Within RPBE ΔSCF on r2SCAN+rVV10 geometries, a surface Co atom (bonded to 9 Co, and to Cl and Mo of the adsorbate; 0.1 Å above the adsorbate-free surface's top heavy atom) beside reacted MoO2Cl2 (split into ClMoO2 (on Co) and Cl (on Co)) on bare Co(0001) (coverage 1.19 per nm²) (remark: its lab check passed, but had no case like this; its calibration, in a metal, may not carry over; other products may be lower; about the mean of a spin-split line) is found to have a core-level Co 2p3/2 binding energy (from the Fermi level, calibrated to one measured line) of 778.11 eV. A surface Co atom (bonded to 6 Si, and to S of the adsorbate; level with the adsorbate-free surface's top heavy atom) beside reacted SF6 (split into F3S (on Co) and 3 × F (on Si)) on CoSi2(111) (bare, Si-Co-Si termination) (coverage 0.91 per nm²) was studied in r2SCAN ΔSCF on r2SCAN+rVV10 geometries (remark: its lab check passed, but had no case like this; its calibration, in a metal, may not carry over; other products may be lower), where its core-level Co 2p3/2 binding energy (from the Fermi level, calibrated to one measured line) equals 779.41 eV.